{"compound": "a single Al adatom on bare θ-TaN(0001), ending in Ta", "method": "rev-vdW-DF2", "distance to the closest Ta atom at the energetically most favorable site [Å]": 2.71, "vertical distance above the outermost atom of the clean surface, at the minimum-energy site [Å]": 2.09, "Bader partial charge at the energetically preferred site [e]": 0.02, "absolute value of the Hirshfeld-projected spin moment on the adatom, most stable site [μ_B]": 0.00}
{"compound": "Li-Hf co-doped wurtzite AlN with 4.17% Li and 8.33% Hf on the cation sites", "system": "fully relaxed Al₄₂Hf₄Li₂N₄₈ supercell, one special quasi-random structure", "method": "r2SCAN+rVV10", "remark": "not checked against measurements", "a-axis lattice constant [Å]": 3.152, "unit-cell edge c [Å]": 4.998}
{"compound": "tantalum trialuminide (Al₃Ta)", "space_group": "I4/mmm", "system": "aluminum-site vacancy, Al3Ti-type structure", "method": "RPBE + transition-state theory with r2SCAN vibrations", "remark": "the same calculation in r2SCAN missed its lab check on diffusion in compounds", "log10 of the defect diffusion coefficient along the c axis in cm²/s at 300 °C": -11.8}
{"compound": "amorphous Ga₂O₃", "system": "O atom (of a hydroxyl; neighbours Ga at 1.84 Å (which has 4 O), Ga at 2.10 Å (5 O); H at 1.003 Å; 1.0 Å from the defect) at interstitial H (charge -1; as a hydroxyl; nearest metals Ga at 2.5 Å, Ga at 2.5 Å, Ga at 2.8 Å, Ga at 3.0 Å and Ga at 3.0 Å)", "method": "HSE06 ΔSCF on r2SCAN geometries", "remark": "a learned potential made the glass; metals trap two of the electrons, and in HSE06 such forms are almost never as stable as charge +1; includes a lasting rearrangement of the glass; without the cell's charged background, about 0.2 eV higher per unit of positive charge", "O 1s XPS binding energy shift vs. the mean over O atoms in the defect-free film [eV]": 0.52}
{"compound": "antiparallel bilayer of CdBr2 on InSe sliding from AbbA BaC to AbbA CbA stacking", "system": "stacking notation starts at the bottom, capitals mark anions, common in-plane lattice imposed on the layers", "method": "LDA", "remark": "not checked against measurements", "peak interlayer shear stress (out of AbbA CbA stacking) [MPa]": 286}
{"compound": "isolated Ba⁰–Bi⁰ atom pair", "system": "lowest state found, head-on (180° c.m. scattering), c.m. energies", "method": "scalar-relativistic r2SCAN", "remark": "not checked against measurements", "turning-point distance for a collision energy of 300 eV [Å]": 1.070, "turning-point distance for a collision energy of 1000 eV [Å]": 0.798, "turning-point distance for a collision energy of 3000 eV [Å]": 0.584}
{"compound": "CInTi₂", "space_group": "P6₃/mmc", "method": "RPBE", "remark": "not checked against measurements", "electron-phonon coupling constant λ": 0.128, "transport electron-phonon coupling constant λtr along a": 0.146, "λtr,c": 0.136, "logarithmic average phonon frequency ω_log [meV]": 29.3}
{"compound": "LaMg2Cu9", "space_group": "P63/mmc", "system": "r2SCAN structure", "method": "LAK + Boltzmann transport with a constant mean free path", "remark": "the same calculation in r2SCAN missed its lab check", "ordinary Hall coefficient for B ∥ a and ωcτ ≪ 1 at 295 K (RH < 0 for electrons) [×10⁻¹⁰ m³/C]": 4.57, "ordinary part of the weak-field Hall coefficient at 295 K for H//c (RH < 0 if electron-like) [×10⁻¹⁰ m³/C]": -1.67, "295 K ordinary Hall coeff. (low field, avg. over directions, − for electrons, + for holes) [×10⁻¹⁰ m³/C]": 2.49}
{"compound": "AlCaPt", "space_group": "Pnma", "system": "r2SCAN cell and atomic positions, with c > a > b", "method": "LAK", "resistivity–mean free path product for transport along a, constant-λ approximation [×10⁻¹⁶ Ω m²]": 17.9, "ρλ along the b axis at constant λ [×10⁻¹⁶ Ω m²]": 10.1, "ρ₀λ product along c (constant mean free path approximation) [×10⁻¹⁶ Ω m²]": 34.7, "ρλ (constant λ, from direction-averaged σ) [×10⁻¹⁶ Ω m²]": 16.3}
{"compound": "amorphous SiO₂ surface with an OH density of 4.1 nm⁻²", "system": "reaction [C2F3O2]* + Hf(NMe2)4 → NMe2* + [C2F3O2]Hf(NMe2)3 (Hf(NMe2)4 = tetrakis(dimethylamido)hafnium) at a full inhibitor layer of CF3COOH (bound by CF3COOH + OH* → C2O2F3* + H2O; 3.4 per nm²), at a gas pressure of 10 Pa, in a 1.45 nm² simulation cell", "method": "transition-state theory on optB88-vdW//r2SCAN+rVV10", "remark": "not checked against measurements; a higher saddle may lie on the way; from a constrained structure, not a true saddle; one patch of a glass that a learned potential made; the slab has a lower form; with estimated vibrations", "activation energy for reaction out of the adsorbed state from the Arrhenius equation at 250 °C [eV]": 0.05, "log10 of the forward rate constant from the adsorbed state (s⁻¹) at 250 °C": 12.6, "log10 of the fraction of impinging molecules that react at 250 °C": -2.9}
{"compound": "amorphous TiO₂ surface with an OH density of 4.1 nm⁻²", "system": "reaction C4H12NSi* + H2 → C4H13NSi + H* at a full inhibitor layer of bis(dimethylamino)dimethylsilane (bound by SiMe2(NMe2)2 + H* → SiC4H12N* + C2H7N; 2.0 per nm²), simulation cell cross-section 1.46 nm²", "method": "rev-vdW-DF2//r2SCAN+rVV10", "remark": "r2SCAN+rVV10 missed its lab check on layers' densities and losses; one patch of a glass that a learned potential made", "energy of the adsorbed products relative to the separated reactants [eV]": 0.87, "reaction energy from the separated reactants to the separated products [eV]": 1.92, "product desorption energy [eV]": 1.05}
{"compound": "ferroelectric orthorhombic zirconia", "system": "chlorine in an interstitial position", "method": "r2SCAN with HSE06 band edges", "remark": "a lower state may be missing; the guest may have taken a host atom's site; the host's gap may be too narrow; the carriers probably lie mostly on the host's atoms", "(1+/1-) defect level above the top of the valence band [eV]": 2.06, "(1+/1-) defect level below the bottom of the conduction band [eV]": 3.44, "(1-/2-) defect level above the top of the valence band [eV]": 4.86, "(1-/2-) defect level below the bottom of the conduction band [eV]": 0.64}
{"compound": "gas-phase reaction Ru(dmbd)(CO)3 → Ru(dmbd)(CO)2 + CO", "system": "dmbd: 2,3-dimethylbutadiene", "method": "a collision-limit estimate on PBE0-D3(BJ)", "remark": "not checked against measurements", "log10(k∞,max/s⁻¹) at 200 °C": -1.4, "log10(k∞,max/s⁻¹) at 300 °C": 2.1, "log10(k∞,max/s⁻¹) at 400 °C": 4.5}
{"compound": "tetragonal P4mm BaTiO₃(001) ferroelectric capacitor with Au(001) electrodes under short-circuit boundary conditions", "system": "16 cation planes thick, ending in TiO2 below and BaO above, fcc Au strained to fit the film, abrupt single-domain model, polarized toward the top interface, at the interface that the polarization points toward", "method": "r2SCAN+rVV10", "remark": "not checked against measurements", "film–electrode spacing, measured from the outermost cations to the first electrode plane [Å]": 3.20, "interface-plane rumpling on the electrode side [Å]": 0.13, "net Bader charge on the half of the electrode adjacent to the interface [e/nm²]": -1.74, "Bader atomic charge averaged over the film's outermost O atoms [e]": -1.24, "maximum height of the film's O atoms above its outermost cation plane [Å]": -0.16}
{"compound": "RuAl(110) (clean surface)", "system": "surface Ru atom (bonded to 6 Al and 4 Ru, and to 2 C of the adsorbate; 0.2 Å above the adsorbate-free surface's top heavy atom) beside reacted MgCp2 (split into C5H5Mg (on Al and Ru) and C5H5 (on Ru)), at a coverage of 1.00/nm²", "method": "PBEsol ΔSCF on r2SCAN+rVV10 geometries", "remark": "its lab check passed, but had no case like this; its calibration, in a metal, may not carry over; other products may be lower", "Ru 3d5/2 core-level binding energy relative to EF (calibrated against one experimental peak) [eV]": 278.98}
{"compound": "surface reaction Ni(PF₃)₄_ads → Ni(PF₃)₃_ads + PF₃_ads at the Al/Ni-terminated (110) surface of NiAl", "method": "RPBE//rev-vdW-DF2", "remark": "this method puts whole depositions too far uphill", "energy of reaction with all species adsorbed separately [eV]": -0.23}
{"compound": "the reaction cyclo[CCH(O)CHCHCHCH]* → CHCHCHCHCCHO* on Ir(211)", "method": "rev-vdW-DF2", "remark": "this method missed its lab check", "barrier height from the adsorbed reactant to the transition state [eV]": 0.56}
{"compound": "clean (0001) surface of cobalt", "system": "surface Co atom (bonded to 9 Co, and to Hf of the adsorbate; 0.1 Å below the adsorbate-free surface's top heavy atom) beside the adsorbed product of the step HfCl4 → HfCl3* + Cl*, at a coverage of 1.19/nm²", "method": "r2SCAN+rVV10", "remark": "the product may have lower forms", "smallest bonded Co–Co distance [Å]": 2.33, "longest Co–Co bond length [Å]": 2.48, "Co–Hf(ads) bond length [Å]": 2.36}
{"compound": "[Mn(H₂O)₆]²⁺(aq)", "system": "octahedral sextet, five unpaired electrons", "method": "ωB97M-V/SMD//B3LYP-D4 with no outer waters", "IAO-derived charge on the manganese atom [e]": 1.48, "mean q_IAO per H₂O ligand [e]": 0.09, "highest IAO charge on any H atom [e]": 0.435, "atomic spin population of manganese": 4.81}
{"compound": "beta-Si₃N₄ (0001) with 6.0 OH and 6.0 NH groups per nm²", "system": "butanethiol adsorbed, at a gas pressure of 10 Pa, in a 1.50 nm² simulation cell", "method": "transition-state theory on rev-vdW-DF2//r2SCAN+rVV10", "remark": "not checked against measurements; the slab has a lower form", "log10 of the equilibrium fractional coverage of the molecular (non-dissociated) precursor state at 250 °C, ignoring its reactions": -8.5}
{"compound": "O_i defect in amorphous In-Ga-Zn oxide, cation ratio In:Ga:Zn = 1:3:2", "system": "at a site where it rests at charge 0 as a peroxide ion, with O bonded to Ga at 1.87 Å, Zn at 2.07 Å, and O bonded to In at 2.19 Å, In at 2.25 Å, Fermi level at the conduction band minimum, against ½O2", "method": "HSE06", "remark": "a learned potential made the glass; not checked against measurements, and a related check on crystals missed; one site in one model", "defect formation energy, q = 0 [eV]": 1.03, "defect formation energy, q = -2 [eV]": -1.52}
{"compound": "gaseous GeCl2(OMe)⁺", "system": "singlet, cation of: dichloro(methoxo)germanium", "method": "ωB97X-D3(BJ)", "net Hirshfeld charge on the Ge atom [e]": 0.76, "lowest Cl Hirshfeld atomic charge [e]": 0.08, "Hirshfeld charge of the most positive chlorine atom [e]": 0.10, "Hirshfeld fragment charge of CH3O [e]": 0.06}
{"compound": "aqueous-phase Ge-H cleavage reaction between HF and the Ge(SiH₃)F₂-H cluster representing SiGe", "system": "associative pathway, 3 additional explicit waters, etchant concentration 1 mol/L", "method": "PBE0-D3(BJ)/SMD//B3LYP-D4", "remark": "this method missed its lab check; ωB97M-V's barriers for Ge and SiGe are far above those from measured etch rates", "Gibbs energy of activation at 25 °C taken as the largest increase from the reactants or any preceding minimum [kJ/mol]": 111.9, "log10 of the pseudo-first-order Eyring rate constant per bond in s⁻¹ at 25 °C and 1 mol/L etchant": -6.8}
{"compound": "amorphous Ga-Zn oxide (Ga:Zn = 1:1)", "system": "O atom (bonded to 3 Zn; 3.20 Å from the defect) at an O vacancy (charge 0; the missing O was bonded to 1 Ga and 3 Zn; nearest metals Zn at 1.5 Å, Ga at 1.7 Å, Zn at 1.8 Å, Zn at 2.5 Å and Ga at 3.3 Å)", "method": "LAK on r2SCAN geometries", "remark": "such values missed their lab check; a learned potential made the glass", "NQCC C_Q for ¹⁷O [MHz]": 4.15}